Simulation summary

1. CsAsO₃ (space group P4̄2₁c), temperature: 300: r2SCAN lattice thermal conductivity in its best direction at 300 K by the Boltzmann equation in r2SCAN 0.51 W/(m K), mean lattice thermal conductivity with one isotope of each element at 300 K by the Boltzmann equation in r2SCAN 0.48 W/(m K), share of the heat-carrying phonons' scattering that is by four-phonon collisions at 300 K by the Boltzmann equation in r2SCAN 21.0 %, free path beyond which half of the heat is carried at 300 K by the Boltzmann equation in r2SCAN 5.4 nm, lattice thermal conductivity along a at 300 K by the Boltzmann equation in r2SCAN 0.51 W/(m K), lattice thermal conductivity along b at 300 K by the Boltzmann equation in r2SCAN 0.51 W/(m K)
2. Li2Si3O7 (space group Cmc21), temperature: 300: r2SCAN lattice thermal conductivity in its best direction at 300 K by the Boltzmann equation in r2SCAN 4.53 W/(m K), mean lattice thermal conductivity with one isotope of each element at 300 K by the Boltzmann equation in r2SCAN 3.64 W/(m K), share of the heat-carrying phonons' scattering that is by four-phonon collisions at 300 K by the Boltzmann equation in r2SCAN 25.0 %, free path beyond which half of the heat is carried at 300 K by the Boltzmann equation in r2SCAN 10.4 nm, lattice thermal conductivity along a at 300 K by the Boltzmann equation in r2SCAN 3.18 W/(m K), lattice thermal conductivity along b at 300 K by the Boltzmann equation in r2SCAN 3.14 W/(m K)
3. ScWO₄ (space group C2/m), temperature: 300: r2SCAN lattice thermal conductivity in its best direction at 300 K by the Boltzmann equation in r2SCAN 21.62 W/(m K), mean lattice thermal conductivity with one isotope of each element at 300 K by the Boltzmann equation in r2SCAN 14.20 W/(m K), share of the heat-carrying phonons' scattering that is by four-phonon collisions at 300 K by the Boltzmann equation in r2SCAN 4.1 %, free path beyond which half of the heat is carried at 300 K by the Boltzmann equation in r2SCAN 31.0 nm, lattice thermal conductivity along a at 300 K by the Boltzmann equation in r2SCAN 10.60 W/(m K), lattice thermal conductivity along b at 300 K by the Boltzmann equation in r2SCAN 21.62 W/(m K)
4. BeSeO₄ (space group I4̄), temperature: 300: r2SCAN+rVV10 lattice thermal conductivity in its best direction at 300 K by the Boltzmann equation in r2SCAN 20.75 W/(m K), mean lattice thermal conductivity with one isotope of each element at 300 K by the Boltzmann equation in r2SCAN 20.05 W/(m K), share of the heat-carrying phonons' scattering that is by four-phonon collisions at 300 K by the Boltzmann equation in r2SCAN 15.3 %, free path beyond which half of the heat is carried at 300 K by the Boltzmann equation in r2SCAN 41.4 nm, lattice thermal conductivity along a at 300 K by the Boltzmann equation in r2SCAN 20.75 W/(m K), lattice thermal conductivity along b at 300 K by the Boltzmann equation in r2SCAN 20.75 W/(m K)
5. ZnSnN2 (space group P-4m2), temperature: 300: r2SCAN+rVV10 lattice thermal conductivity in its best direction at 300 K by the Boltzmann equation in r2SCAN 70.48 W/(m K), mean lattice thermal conductivity with one isotope of each element at 300 K by the Boltzmann equation in r2SCAN 80.02 W/(m K), share of the heat-carrying phonons' scattering that is by four-phonon collisions at 300 K by the Boltzmann equation in r2SCAN 5.7 %, free path beyond which half of the heat is carried at 300 K by the Boltzmann equation in r2SCAN 169.4 nm, lattice thermal conductivity along a at 300 K by the Boltzmann equation in r2SCAN 70.48 W/(m K), lattice thermal conductivity along b at 300 K by the Boltzmann equation in r2SCAN 70.48 W/(m K)
6. Ag2MgAl2Se5 (space group P21), temperature: 300: r2SCAN+rVV10 lattice thermal conductivity in its best direction at 300 K by the Boltzmann equation in r2SCAN 0.49 W/(m K), mean lattice thermal conductivity with one isotope of each element at 300 K by the Boltzmann equation in r2SCAN 0.44 W/(m K), share of the heat-carrying phonons' scattering that is by four-phonon collisions at 300 K by the Boltzmann equation in r2SCAN 23.6 %, free path beyond which half of the heat is carried at 300 K by the Boltzmann equation in r2SCAN 10.2 nm, lattice thermal conductivity along a at 300 K by the Boltzmann equation in r2SCAN 0.49 W/(m K), lattice thermal conductivity along b at 300 K by the Boltzmann equation in r2SCAN 0.45 W/(m K)
7. Sc₂HfO₅ (space group Cmcm), temperature: 300: r2SCAN lattice thermal conductivity in its best direction at 300 K by the Boltzmann equation in r2SCAN 13.65 W/(m K), mean lattice thermal conductivity with one isotope of each element at 300 K by the Boltzmann equation in r2SCAN 12.14 W/(m K), share of the heat-carrying phonons' scattering that is by four-phonon collisions at 300 K by the Boltzmann equation in r2SCAN 5.1 %, free path beyond which half of the heat is carried at 300 K by the Boltzmann equation in r2SCAN 85.4 nm, lattice thermal conductivity along a at 300 K by the Boltzmann equation in r2SCAN 13.64 W/(m K), lattice thermal conductivity along b at 300 K by the Boltzmann equation in r2SCAN 9.05 W/(m K)
8. Cs₂Co₂PtTe₆ (space group P2₁/c), temperature: 300: r2SCAN lattice thermal conductivity in its best direction at 300 K by the Boltzmann equation in r2SCAN 1.16 W/(m K), mean lattice thermal conductivity with one isotope of each element at 300 K by the Boltzmann equation in r2SCAN 0.85 W/(m K), share of the heat-carrying phonons' scattering that is by four-phonon collisions at 300 K by the Boltzmann equation in r2SCAN 9.0 %, free path beyond which half of the heat is carried at 300 K by the Boltzmann equation in r2SCAN 9.5 nm, lattice thermal conductivity along a at 300 K by the Boltzmann equation in r2SCAN 0.45 W/(m K), lattice thermal conductivity along b at 300 K by the Boltzmann equation in r2SCAN 0.96 W/(m K)
9. Tl₂MnTeO₆ (space group P3̄1c), temperature: 300: r2SCAN+rVV10 (remark: without scattering by spins) lattice thermal conductivity in its best direction at 300 K by the Boltzmann equation in r2SCAN 4.01 W/(m K), mean lattice thermal conductivity with one isotope of each element at 300 K by the Boltzmann equation in r2SCAN 2.96 W/(m K), lattice thermal conductivity along a at 300 K by the Boltzmann equation in r2SCAN 4.01 W/(m K), lattice thermal conductivity along b at 300 K by the Boltzmann equation in r2SCAN 4.01 W/(m K), lattice thermal conductivity along c at 300 K by the Boltzmann equation in r2SCAN 0.79 W/(m K)
10. AgGaSn₂P₄ (space group I4̄), temperature: 300, grain: 50: r2SCAN lattice thermal conductivity in its best direction at 300 K by the Boltzmann equation in r2SCAN 14.88 W/(m K), mean lattice thermal conductivity with one isotope of each element at 300 K by the Boltzmann equation in r2SCAN 15.05 W/(m K), share of the heat-carrying phonons' scattering that is by four-phonon collisions at 300 K by the Boltzmann equation in r2SCAN 13.0 %, free path beyond which half of the heat is carried at 300 K by the Boltzmann equation in r2SCAN 266.8 nm, lattice thermal conductivity along a at 300 K by the Boltzmann equation in r2SCAN 14.88 W/(m K), lattice thermal conductivity along b at 300 K by the Boltzmann equation in r2SCAN 14.88 W/(m K)
11. Ba3SiTe4Br2 (space group Cmc21), temperature: 300: r2SCAN lattice thermal conductivity in its best direction at 300 K by the Boltzmann equation in r2SCAN 0.93 W/(m K), mean lattice thermal conductivity with one isotope of each element at 300 K by the Boltzmann equation in r2SCAN 0.71 W/(m K), share of the heat-carrying phonons' scattering that is by four-phonon collisions at 300 K by the Boltzmann equation in r2SCAN 8.3 %, free path beyond which half of the heat is carried at 300 K by the Boltzmann equation in r2SCAN 26.8 nm, lattice thermal conductivity along a at 300 K by the Boltzmann equation in r2SCAN 0.56 W/(m K), lattice thermal conductivity along b at 300 K by the Boltzmann equation in r2SCAN 0.60 W/(m K)
12. Na₃V₅O₁₄ (space group P1̄), temperature: 300: r2SCAN+rVV10 lattice thermal conductivity in its best direction at 300 K by the Boltzmann equation in r2SCAN 1.11 W/(m K), mean lattice thermal conductivity with one isotope of each element at 300 K by the Boltzmann equation in r2SCAN 1.03 W/(m K), share of the heat-carrying phonons' scattering that is by four-phonon collisions at 300 K by the Boltzmann equation in r2SCAN 15.0 %, free path beyond which half of the heat is carried at 300 K by the Boltzmann equation in r2SCAN 16.0 nm, lattice thermal conductivity along a at 300 K by the Boltzmann equation in r2SCAN 1.01 W/(m K), lattice thermal conductivity along b at 300 K by the Boltzmann equation in r2SCAN 1.00 W/(m K)